First-principles data

1. orthorhombic Ba2CdAs2 (barium cadmium arsenide) (#36): r²SCAN with spin-orbit coupling split-off energy Δ0 at the VBM in r²SCAN 0.186 eV, valence-band-edge spin splitting calculated with r²SCAN 1 meV, αR (VBM, r2SCAN) 0.09 eV Å, single-axis spin fraction at the valence band edge in r²SCAN 78 %, overall proportion of VBM spin polarization along one axis from r2SCAN 78 %
2. rock-salt BaO (Fm-3m): r²SCAN with spin-orbit coupling split-off energy Δ0 at the VBM in r²SCAN 0.249 eV, valence-band-edge spin splitting calculated with r²SCAN 0.000 meV, αR (VBM, r2SCAN) 0.00 eV Å, CBM spin splitting (r2SCAN) 0.000 meV, r2SCAN Rashba coefficient αR at the CBM 0.00 eV Å